Relaxed structures from a DFT study of Au on Si's site next to interstitial Cr in Si (Fd-3m)

They can include metastable forms and reference structures, such as a clean host or a free molecule. Learned potentials proposed many of the starting structures, and made any amorphous part.

A periodic cell (AuCrSi255, net moment 3 μB), relaxed in HSE06:
257
Lattice="-10.8781 10.8781 10.8781 10.8781 -10.8781 10.8781 10.8781 10.8781 -10.8781" pbc="T T T"
Si 8.169 10.869 -8.166
Si 10.826 8.117 -8.106
Si 9.47 6.791 -6.751
Si 6.801 9.519 -6.798
Si 12.232 9.498 -6.816
Si 9.52 12.231 -6.801
Si 5.436 5.443 -5.436
Si 10.869 5.43 -5.429
Si 8.128 8.158 -5.409
Si 13.594 8.155 -5.444
Si 5.44 10.879 -5.44
Si 8.16 13.592 -5.441
Si 9.515 4.076 -4.069
Si 6.778 6.802 -4.059
Si 12.235 6.796 -4.081
Si 4.078 9.522 -4.079
Si 9.518 9.519 -4.082
Si 6.797 12.239 -4.078
Si 4.073 14.962 -4.069
Si 5.446 2.726 -2.727
Si 10.882 2.717 -2.717
Si 16.318 2.721 -2.721
Si 2.716 5.443 -2.718
Si 8.156 5.443 -2.717
Si 13.598 5.438 -2.723
Si 5.427 8.163 -2.708
Si 10.877 8.159 -2.723
Si 2.72 10.882 -2.718
Si 8.16 10.879 -2.721
Si 5.436 13.6 -2.717
Si 2.723 16.337 -2.704
Si 4.081 1.382 -1.362
Si 9.527 1.36 -1.357
Si 14.961 1.359 -1.358
Si 1.36 4.081 -1.361
Si 6.799 4.088 -1.357
Si 12.242 4.08 -1.359
Si 4.073 6.801 -1.354
Si 9.519 6.803 -1.359
Si 1.359 9.521 -1.361
Si 6.798 9.522 -1.359
Si 4.075 12.242 -1.356
Si 6.788 14.962 -1.354
Si 1.354 14.974 -1.34
Si 10.882 -0.002 0.003
Si 16.321 -0.001 -0.001
Si 2.709 2.718 0.01
Si 13.6 2.719 0
Si 8.2 2.761 -0.01
Si -0.001 5.439 0
Si 5.437 5.443 0.003
Si 10.892 5.453 -0.003
Si 2.719 8.162 0
Si 8.158 8.161 0
Si -0.001 10.881 -0.001
Si 5.438 10.882 -0.001
Si 2.716 13.602 0.003
Si 5.532 0.093 0.079
Au 2.572 18.889 0.148
Si 4.123 -1.316 1.33
Si 9.52 -1.359 1.359
Si 14.96 -1.359 1.36
Si 1.356 1.352 1.363
Si 6.883 1.444 1.4
Si 12.241 1.361 1.361
Si 17.683 1.354 1.359
Si -1.359 4.075 1.357
Si 4.08 4.081 1.359
Si 9.543 4.105 1.365
Si 14.96 4.079 1.36
Si 1.366 6.798 1.353
Si 6.8 6.802 1.361
Si 12.245 6.806 1.361
Si 4.08 9.521 1.36
Si 9.518 9.521 1.36
Si 1.357 12.239 1.362
Si 6.793 12.244 1.359
Si 4.059 14.974 1.365
Si -1.343 20.377 1.365
Si 1.231 17.548 1.489
Si 10.878 -2.719 2.72
Si 16.32 -2.719 2.72
Si 2.723 -0.015 2.7
Si 8.17 -0.006 2.734
Si 13.599 0 2.72
Si -0.001 2.717 2.72
Si 5.433 2.731 2.733
Si 10.883 2.722 2.721
Si 16.319 2.713 2.714
Si 2.72 5.439 2.72
Si 8.16 5.444 2.721
Si 13.598 5.438 2.719
Si 0.014 8.161 2.705
Si 5.439 8.16 2.72
Si 10.877 8.159 2.719
Si 2.72 10.881 2.72
Si 8.152 10.88 2.714
Si -0.009 13.587 2.728
Si 5.43 13.608 2.712
Si -2.73 16.308 2.728
Si 2.678 16.265 2.772
Si 9.514 -4.077 4.078
Si 14.957 -4.075 4.078
Si 6.788 -1.366 4.074
Si 12.237 -1.357 4.08
Si 4.073 1.349 4.074
Si 9.525 1.363 4.088
Si 14.958 1.361 4.08
Si 1.362 4.075 4.078
Si 6.802 4.086 4.088
Si 12.24 4.081 4.083
Si 17.68 4.071 4.072
Si -1.335 6.793 4.054
Si 4.082 6.798 4.08
Si 9.519 6.801 4.083
Si 1.364 9.518 4.078
Si 6.8 9.519 4.08
Si -1.363 12.227 4.083
Si 4.08 12.24 4.08
Si 9.51 12.242 4.072
Si 1.351 14.909 4.127
Si 6.792 14.959 4.077
Si 4.059 17.672 4.062
Si 10.876 -5.434 5.437
Si 8.156 -2.717 5.437
Si 13.597 -2.717 5.439
Si 0.007 -0.009 5.429
Si 5.436 -0.003 5.437
Si 10.883 0.002 5.445
Si 2.722 2.717 5.437
Si 8.16 2.721 5.444
Si 13.6 2.722 5.441
Si 0.005 5.437 5.437
Si 5.441 5.444 5.445
Si 10.877 5.438 5.442
Si 16.312 5.425 5.428
Si 13.588 8.149 5.44
Si -2.678 8.168 5.397
Si 2.722 8.158 5.439
Si 8.161 8.161 5.441
Si -5.432 10.885 5.433
Si 0.004 10.875 5.442
Si 5.44 10.879 5.438
Si 10.864 10.873 5.427
Si -2.718 13.599 5.437
Si 8.153 13.599 5.437
Si 2.719 13.567 5.469
Si -3.995 6.758 6.715
Si 9.51 -6.792 6.795
Si 14.954 -6.79 6.799
Si 6.793 -4.079 6.793
Si 12.236 -4.076 6.798
Si 4.075 -1.364 6.794
Si 9.517 -1.359 6.797
Si 1.36 1.354 6.793
Si 6.797 1.358 6.797
Si 12.238 1.366 6.804
Si -1.353 4.071 6.795
Si 4.08 4.078 6.797
Si 9.52 4.081 6.805
Si 1.363 6.797 6.798
Si 6.805 6.8 6.804
Si 12.234 6.795 6.806
Si -1.351 9.515 6.799
Si 4.082 9.517 6.799
Si 9.523 9.512 6.809
Si -4.076 12.241 6.795
Si 1.363 12.218 6.819
Si 6.8 12.236 6.801
Si 4.08 14.957 6.796
Si -5.346 8.079 8.065
Si 10.864 -8.147 8.164
Si 8.152 -5.434 8.156
Si 5.438 -2.719 8.155
Si 10.877 -2.718 8.158
Si 2.72 -0.001 8.155
Si 8.16 0.001 8.157
Si 0.005 2.713 8.156
Si 5.44 2.721 8.157
Si 10.885 2.73 8.167
Si -2.708 5.425 8.164
Si 2.721 5.438 8.158
Si 8.169 5.446 8.167
Si 0.004 8.155 8.16
Si 5.443 8.159 8.16
Si 10.897 8.162 8.174
Si -2.714 10.885 8.151
Si 2.724 10.866 8.171
Si 8.161 10.876 8.161
Si 6.8 -6.8 9.517
Si 4.08 -4.08 9.515
Si 9.518 -4.08 9.516
Si 1.359 -1.359 9.515
Si 6.798 -1.361 9.515
Si -1.361 1.361 9.517
Si 4.078 1.359 9.515
Si 9.518 1.362 9.517
Si 1.359 4.079 9.516
Si 6.801 4.079 9.517
Si -6.755 6.828 9.474
Si -1.359 6.799 9.517
Si 4.082 6.798 9.518
Si 9.535 6.793 9.538
Cr -6.801 9.516 9.52
Si -4.057 9.52 9.516
Si 1.362 9.512 9.524
Si 6.803 9.515 9.522
Si 9.523 12.227 9.524
Si 8.161 -8.161 10.875
Si 5.439 -5.44 10.876
Si 2.719 -2.72 10.874
Si 8.158 -2.72 10.876
Si -0.001 0 10.876
Si 5.427 -0.012 10.874
Si -2.722 2.722 10.875
Si 2.719 2.719 10.876
Si 8.128 2.689 10.879
Si 0 5.438 10.878
Si 5.442 5.438 10.877
Si 10.826 5.387 10.919
Si -5.455 5.458 10.874
Si -2.721 8.149 10.888
Si 2.723 8.158 10.878
Si 8.163 8.155 10.881
Si -10.859 10.863 10.874
Si 6.8 -4.081 12.235
Si 4.073 -1.366 12.235
Si 9.519 -1.36 12.234
Si 6.778 1.34 12.235
Si 1.358 1.361 12.235
Si 9.47 4.031 12.246
Si -1.364 4.081 12.235
Si 4.079 4.08 12.234
Si -4.087 6.795 12.242
Si 1.358 6.806 12.231
Si 6.8 6.796 12.241
Si 8.16 -5.441 13.593
Si 5.437 -2.723 13.593
Si 2.716 -0.002 13.593
Si 8.156 -0.003 13.593
Si -0.002 2.722 13.593
Si 5.436 2.717 13.593
Si -2.722 5.438 13.598
Si 2.722 5.453 13.583
Si -5.455 8.162 13.578
Si 6.799 -1.363 14.948
Si 4.076 1.36 14.948
Si 1.354 4.105 14.932
Si 4.08 -4.079 14.956
Si 1.36 -1.359 14.956
Si 6.788 4.076 14.961
Si 2.729 2.761 16.275
Si -5.448 5.446 16.307
Si 1.319 1.444 17.593
Si 4.081 -1.358 17.654
Si 2.64 0.094 18.942
Si 1.389 -1.316 20.352

A periodic cell (AuCrSi255, charge -1, net moment 4 μB), relaxed in HSE06:
257
Lattice="-10.8781 10.8781 10.8781 10.8781 -10.8781 10.8781 10.8781 10.8781 -10.8781" pbc="T T T"
Si 9.519 9.517 -9.514
Si 10.882 8.159 -8.154
Si 8.156 10.873 -8.154
Si 9.518 6.81 -6.787
Si 9.516 12.22 -6.781
Si 10.879 5.442 -5.436
Si 8.153 8.163 -5.433
Si 10.882 10.869 -5.43
Si 8.156 13.594 -5.433
Si 9.517 4.083 -4.077
Si 6.79 6.802 -4.076
Si 12.243 6.803 -4.08
Si 9.516 9.517 -4.077
Si 6.791 12.235 -4.079
Si 4.101 14.984 -4.082
Si 5.434 2.723 -2.72
Si 10.877 2.722 -2.719
Si 8.153 5.442 -2.72
Si 13.601 5.444 -2.72
Si 5.425 8.163 -2.723
Si 10.88 8.163 -2.724
Si 8.153 10.873 -2.723
Si 5.429 13.595 -2.72
Si 2.718 16.317 -2.719
Si 9.518 1.364 -1.356
Si 1.372 4.067 -1.362
Si 6.794 4.08 -1.358
Si 12.24 4.087 -1.363
Si 17.678 4.074 -1.356
Si 4.064 6.802 -1.362
Si 9.515 6.811 -1.371
Si 6.79 9.516 -1.362
Si 4.059 12.227 -1.371
Si 9.518 12.227 -1.37
Si 6.794 14.951 -1.363
Si 4.076 17.677 -1.362
Si 0.003 -0.003 0.005
Si 5.445 0 0.006
Si 10.878 0.003 0.003
Si 2.728 2.712 0.005
Si 8.155 2.722 0.003
Si 13.6 2.723 -0.007
Si 19.038 2.709 0.003
Si 5.43 5.443 -0.003
Si 10.876 5.458 -0.018
Si 2.701 8.17 -0.014
Si 8.153 8.16 -0.002
Si 5.426 10.875 -0.008
Si 2.714 13.597 -0.005
Si 8.156 13.581 -0.016
Si 0.037 5.351 0.089
Si 9.519 4.107 1.332
Si 6.793 12.229 1.349
Si 9.521 -1.359 1.365
Si 6.811 1.35 1.372
Si 1.367 1.353 1.367
Si 12.244 1.369 1.353
Si 17.678 1.355 1.36
Si -1.369 4.033 1.407
Si 4.086 4.075 1.365
Si 14.959 4.08 1.36
Si 1.372 6.801 1.373
Si 6.794 6.798 1.36
Si 12.24 6.803 1.353
Si -1.351 9.528 1.363
Si 4.07 9.514 1.356
Si 9.517 9.517 1.357
Si 1.356 12.239 1.36
Si -1.365 14.981 1.382
Si 4.076 14.955 1.354
Si 1.354 17.677 1.354
Si 5.445 -2.713 2.715
Si 10.879 -2.712 2.733
Si 16.307 -2.718 2.723
Si 2.733 -0.002 2.726
Si 8.175 -0.002 2.74
Si 13.631 0.002 2.681
Si 0.006 2.691 2.749
Si 5.449 2.715 2.724
Si 16.322 2.72 2.719
Si 10.878 2.76 2.68
Si -2.718 5.436 2.731
Si 2.728 5.435 2.728
Si 8.155 5.437 2.718
Si 13.6 5.447 2.717
Si 0 8.158 2.723
Si 5.434 8.159 2.717
Si 10.877 8.158 2.717
Si -2.723 10.88 2.721
Si 2.716 10.877 2.718
Si 8.155 10.877 2.716
Si -0.004 13.601 2.72
Si 5.434 13.587 2.71
Si -2.722 16.334 2.737
Si 2.711 16.315 2.71
Si 12.264 -1.316 4.039
Si 9.557 1.4 4.039
Si 14.937 -4.067 4.091
Si 1.368 -1.36 4.083
Si 6.826 -1.396 4.091
Si 17.669 -1.36 4.083
Si 4.103 1.349 4.091
Si 14.957 1.367 4.073
Si -4.079 4.08 4.085
Si 1.367 4.072 4.087
Si 6.811 4.068 4.09
Si 12.243 4.087 4.071
Si -1.356 6.798 4.085
Si 4.085 6.796 4.086
Si 9.518 6.796 4.076
Si -4.078 9.522 4.083
Si 1.359 9.518 4.081
Si 6.797 9.516 4.077
Si 12.224 9.517 4.092
Si -1.363 12.241 4.081
Si 4.076 12.232 4.078
Si 9.515 12.238 4.077
Si 6.8 14.944 4.06
Si -4.085 14.969 4.089
Si 1.355 14.957 4.08
Si 4.069 17.681 4.059
Si 10.964 0.096 5.345
Si 16.304 -5.431 5.443
Si 8.182 -2.781 5.417
Si 2.731 -2.718 5.443
Si 13.563 -2.701 5.436
Si 5.484 -0.005 5.444
Si 16.306 0.001 5.439
Si 2.733 2.713 5.442
Si 8.175 2.7 5.441
Si 13.631 2.759 5.438
Si 0.003 5.435 5.443
Si 5.445 5.434 5.44
Si 10.878 5.437 5.436
Si -5.423 5.457 5.443
Si -2.715 8.163 5.441
Si 2.72 8.157 5.44
Si 8.157 8.156 5.436
Si -5.44 10.88 5.442
Si -0.008 10.873 5.439
Si 5.438 10.876 5.438
Si 10.87 10.879 5.445
Si -2.723 13.602 5.441
Si 2.697 13.575 5.437
Si 8.156 13.597 5.438
Si 5.363 16.246 5.399
Si 6.745 -4.167 6.687
Au 9.574 -1.222 6.66
Si 14.947 -6.794 6.804
Si 12.192 -4.059 6.806
Si 4.105 -1.353 6.793
Si 14.938 -1.357 6.797
Si 6.828 1.346 6.835
Si 1.368 1.357 6.8
Si 12.265 1.401 6.756
Si -1.359 4.076 6.801
Si 4.079 4.083 6.805
Si 9.521 4.074 6.798
Si -4.069 6.809 6.802
Si 1.357 6.801 6.802
Si 6.801 6.796 6.799
Si 12.236 6.797 6.798
Si -6.799 9.518 6.801
Si -1.362 9.52 6.803
Si 4.079 9.517 6.8
Si 9.516 9.515 6.797
Si -4.081 12.241 6.802
Si 1.346 12.226 6.801
Si 6.8 12.235 6.797
Si 4.045 14.922 6.804
Si 13.578 -5.424 8.148
Si 13.563 0.004 8.141
Si 10.878 -8.161 8.16
Si 8.158 -5.46 8.154
Cr 8.159 -2.756 8.197
Si 5.458 -2.718 8.158
Si 10.817 -2.748 8.19
Si 2.731 -0.004 8.158
Si 8.183 0.02 8.221
Si 0.004 2.716 8.159
Si 5.446 2.723 8.152
Si 10.879 2.706 8.151
Si -2.719 5.437 8.161
Si 2.717 5.442 8.158
Si 8.16 5.436 8.157
Si -5.437 8.16 8.161
Si -0.003 8.16 8.161
Si 5.441 8.156 8.158
Si 10.875 8.157 8.158
Si -8.159 10.878 8.161
Si -2.721 10.882 8.162
Si 2.718 10.876 8.159
Si 8.164 10.877 8.155
Si 5.44 13.592 8.157
Si 4.098 -4.078 9.517
Si 1.364 -1.358 9.515
Si 12.193 -1.366 9.5
Si 4.069 1.38 9.515
Si 9.5 1.391 9.548
Si 1.354 4.086 9.519
Si 6.797 4.084 9.523
Si 12.229 4.074 9.511
Si -1.363 6.799 9.521
Si 4.077 6.801 9.519
Si 9.515 6.797 9.518
Si -4.078 9.519 9.522
Si 1.358 9.52 9.521
Si 6.809 9.516 9.509
Si 12.235 9.516 9.516
Si -6.793 12.233 9.521
Si 4.081 12.236 9.516
Si 9.612 -4.176 9.617
Si 6.745 -1.248 9.608
Si 5.445 -5.442 10.882
Si 2.723 -2.719 10.874
Si 8.159 -2.714 10.901
Si 0.001 -0.002 10.876
Si 10.871 0.015 10.874
Si 2.711 2.729 10.881
Si 8.162 2.751 10.902
Si -5.441 5.439 10.874
Si -0.003 5.442 10.88
Si 5.438 5.443 10.879
Si 10.875 5.438 10.876
Si -8.161 8.16 10.875
Si -2.718 8.161 10.882
Si 2.718 8.159 10.879
Si 8.159 8.157 10.881
Si 5.455 10.875 10.861
Si 5.363 0.041 10.95
Si 6.8 -4.082 12.245
Si 1.355 1.36 12.239
Si -1.365 4.058 12.215
Si 4.076 4.086 12.241
Si -4.081 6.795 12.234
Si 1.351 6.807 12.244
Si 6.794 6.803 12.245
Si -6.8 9.513 12.234
Si 4.101 9.522 12.212
Si 4.045 -1.364 12.275
Si 6.8 1.379 12.252
Si 5.44 -2.717 13.605
Si 2.697 0.003 13.621
Si -0.004 2.72 13.595
Si 5.434 2.73 13.609
Si -2.716 5.415 13.566
Si 2.714 5.445 13.599
Si -1.379 6.77 14.926
Si 4.081 -4.076 14.96
Si 4.076 1.362 14.964
Si 1.356 4.08 14.957
Si 2.717 -2.719 16.321
Si 2.715 2.723 16.319
Si -0.007 5.445 16.303
Si 1.359 1.359 17.678
Si -1.351 4.078 17.668
Si -1.356 1.355 20.398

A periodic cell (AuCrSi255, charge +1, net moment 2 μB), relaxed in DD-r2SCAN (8.5% exact exchange):
257
Lattice="-10.8755 10.8755 10.8755 10.8755 -10.8755 10.8755 10.8755 10.8755 -10.8755" pbc="T T T"
Si 10.793 8.099 -8.075
Si 8.144 10.886 -8.146
Si 9.449 6.745 -6.731
Si 10.883 5.42 -5.422
Si 8.129 8.166 -5.411
Si 9.51 4.068 -4.07
Si 14.951 4.078 -4.08
Si 6.781 6.791 -4.063
Si 12.233 6.797 -4.073
Si 9.514 9.513 -4.069
Si 6.798 12.228 -4.08
Si 10.876 2.714 -2.715
Si 16.309 2.719 -2.72
Si 2.719 5.439 -2.72
Si 8.155 5.436 -2.715
Si 13.595 5.436 -2.717
Si 5.43 8.159 -2.711
Si 10.875 8.155 -2.713
Si 8.155 10.874 -2.714
Si 5.439 13.587 -2.721
Si 14.95 1.36 -1.361
Si 1.357 4.083 -1.359
Si 6.796 4.076 -1.357
Si 12.233 4.077 -1.359
Si 4.074 6.796 -1.356
Si 9.514 6.795 -1.356
Si 1.358 9.517 -1.359
Si 6.795 9.514 -1.356
Si 4.078 12.232 -1.36
Si 1.367 14.956 -1.358
Si 5.432 0.002 0
Si 10.874 -0.001 0.001
Si 2.73 2.723 -0.012
Si 8.159 2.721 -0.001
Si 13.592 2.718 0
Si 0 5.443 -0.002
Si 5.438 5.439 -0.001
Si 10.876 5.437 0.001
Si 2.719 8.159 -0.001
Si 8.156 8.156 0.002
Si 0 10.876 0.001
Si 5.437 10.875 0.001
Si 2.719 13.592 -0.001
Cr 1.353 -1.354 1.365
Si 20.358 -1.358 1.361
Si 4.086 -1.334 1.386
Si 1.357 1.392 1.361
Si 6.803 1.359 1.358
Si 12.233 1.359 1.359
Si 17.662 1.36 1.357
Si 4.077 4.083 1.361
Si 9.517 4.079 1.36
Si 14.95 4.079 1.358
Si 1.362 6.8 1.356
Si 6.797 6.797 1.361
Si 12.234 6.797 1.361
Si -1.36 9.517 1.359
Si 4.078 9.517 1.36
Si 9.515 9.515 1.361
Si 1.36 12.234 1.358
Si 6.796 12.234 1.36
Si -1.36 14.947 1.358
Si 4.077 14.956 1.351
Si 1.332 17.664 1.386
Si 5.432 -2.719 2.722
Si 10.874 -2.719 2.719
Si 8.158 -0.002 2.718
Si 13.59 -0.008 2.712
Si -0.012 2.73 2.73
Si 5.454 2.734 2.71
Si 10.874 2.719 2.719
Si 16.308 2.719 2.718
Si 2.72 5.443 2.718
Si 8.161 5.441 2.718
Si 13.592 5.437 2.719
Si 0.006 8.16 2.712
Si 5.437 8.157 2.718
Si 10.875 8.157 2.72
Si -2.72 10.875 2.719
Si 2.718 10.876 2.719
Si 8.155 10.875 2.719
Si 0 13.592 2.718
Si 5.433 13.597 2.716
Si 2.718 16.318 2.722
Si 2.775 0.081 2.8
Si 14.95 -4.08 4.079
Si 1.357 -1.358 4.111
Si 6.803 -1.361 4.078
Si 12.233 -1.361 4.079
Si 17.662 -1.363 4.08
Si 14.952 1.346 4.066
Si -1.365 1.364 4.083
Si 4.129 1.425 4.144
Si 9.517 1.359 4.078
Si 1.361 4.087 4.079
Si 6.806 4.086 4.083
Si 12.234 4.078 4.078
Si -1.347 6.798 4.065
Si 4.079 6.8 4.079
Si 9.519 6.798 4.08
Si -4.079 9.516 4.078
Si 1.359 9.517 4.079
Si 6.796 9.516 4.077
Si -1.36 12.233 4.078
Si 4.076 12.236 4.075
Si 1.36 14.947 4.078
Si 10.876 -5.434 5.433
Si 16.308 -5.439 5.438
Si 2.73 -2.731 5.442
Si 8.159 -2.72 5.44
Si 13.592 -2.72 5.438
Si -0.012 0.01 5.449
Si 10.874 -0.001 5.439
Si 16.308 -0.001 5.439
Si -2.724 2.723 5.442
Si 8.161 2.719 5.438
Si 13.59 2.699 5.418
Si 0 5.442 5.438
Si 5.438 5.441 5.438
Si 10.877 5.441 5.441
Si -2.7 8.16 5.418
Si 2.718 8.158 5.438
Si 8.154 8.155 5.434
Si -5.442 10.872 5.441
Si -0.001 10.875 5.439
Si 5.433 10.874 5.433
Si -2.72 13.589 5.438
Si 2.719 13.59 5.44
Si 5.454 -0.009 5.453
Si 2.708 2.745 5.464
Si 9.51 -6.789 6.788
Si 14.951 -6.799 6.798
Si 6.796 -4.077 6.796
Si 12.233 -4.078 6.797
Si 4.077 -1.359 6.803
Si 9.517 -1.359 6.798
Si 14.95 -1.361 6.798
Si 1.361 1.36 6.807
Si 6.806 1.364 6.806
Si 12.234 1.359 6.797
Si 14.961 4.044 6.764
Si -1.354 4.077 6.796
Si 4.084 4.093 6.812
Si 9.52 4.078 6.798
Si -4.045 6.789 6.763
Si 1.36 6.8 6.798
Si 6.798 6.799 6.798
Si 12.243 6.798 6.8
Si -6.799 9.507 6.8
Si -1.36 9.516 6.797
Si 4.077 9.517 6.797
Si 9.516 9.514 6.791
Si -4.08 12.23 6.798
Si 1.358 12.233 6.798
Si 6.788 12.24 6.788
Si 10.884 -8.141 8.14
Si 13.602 5.399 8.118
Si -5.4 8.148 8.118
Si 8.14 10.866 8.14
Si 8.155 -5.434 8.156
Si 5.438 -2.72 8.158
Si 10.876 -2.718 8.157
Si 2.72 -0.001 8.162
Si 8.161 -0.001 8.161
Si 13.592 0 8.156
Si 0 2.719 8.161
Si 5.438 2.719 8.16
Si 10.877 2.722 8.16
Si -2.713 5.435 8.154
Si 2.715 5.445 8.164
Si 8.154 5.434 8.153
Si -0.001 8.157 8.156
Si 5.435 8.155 8.155
Si 10.872 8.157 8.162
Si -8.158 10.878 8.162
Si -2.723 10.872 8.16
Si 2.717 10.874 8.157
Si -5.435 13.595 8.153
Si -6.673 6.672 9.391
Si 9.45 -9.451 9.465
Si 6.781 -6.782 9.51
Si 4.074 -4.076 9.516
Si 9.514 -4.075 9.515
Si 1.362 -1.364 9.519
Si 6.797 -1.359 9.516
Si -1.347 1.346 9.517
Si 4.079 1.36 9.519
Si 9.519 1.36 9.517
Si -4.045 4.044 9.508
Si 1.36 4.079 9.519
Si 6.798 4.078 9.518
Si -1.358 6.796 9.515
Si 4.078 6.8 9.519
Si 9.515 6.792 9.511
Si -4.082 9.507 9.517
Si 1.357 9.516 9.516
Si 6.791 9.517 9.516
Si -6.793 12.234 9.511
Si -1.361 12.231 9.517
Au -8.032 8.03 10.75
Si 10.793 -10.795 10.819
Si 8.129 -8.13 10.885
Si 5.43 -5.431 10.878
Si 2.719 -2.72 10.878
Si 8.156 -2.718 10.875
Si 0.006 -0.008 10.879
Si 5.437 -0.002 10.876
Si -2.7 2.699 10.879
Si 2.718 2.718 10.877
Si 8.154 2.715 10.874
Si -5.4 5.399 10.867
Si -0.001 5.437 10.877
Si 5.435 5.436 10.874
Si 10.872 5.442 10.876
Si 8.151 8.145 10.864
Si -2.718 8.155 10.874
Si 2.715 8.155 10.875
Si 5.431 10.874 10.874
Si 9.514 -6.788 12.232
Si 6.796 -4.075 12.234
Si 4.078 -1.359 12.236
Si 1.359 1.359 12.236
Si 6.796 1.357 12.236
Si -1.36 4.078 12.235
Si 4.077 4.077 12.236
Si -4.082 6.798 12.227
Si 1.357 6.797 12.235
Si 6.791 6.797 12.236
Si -1.359 9.514 12.234
Si 4.075 9.512 12.231
Si 8.155 -5.433 13.594
Si 5.437 -2.718 13.595
Si 2.718 -0.001 13.595
Si -0.001 2.719 13.595
Si 5.433 2.714 13.593
Si -2.723 5.441 13.592
Si 2.717 5.437 13.593
Si 8.14 5.42 13.586
Si 5.431 8.155 13.594
Si 6.798 -6.799 14.948
Si -4.08 4.079 14.949
Si 4.078 -4.08 14.951
Si 1.36 -1.361 14.953
Si -1.36 1.359 14.952
Si 4.076 1.356 14.955
Si 1.358 4.079 14.952
Si 6.788 4.068 14.959
Si -6.793 6.792 14.954
Si -1.361 6.798 14.95
Si 5.439 -5.44 16.307
Si 2.719 -2.72 16.311
Si 0 -0.002 16.311
Si -2.72 2.719 16.309
Si 2.719 2.72 16.31
Si -5.435 5.434 16.315
Si 1.36 1.359 17.666
Si 1.332 -1.334 20.384
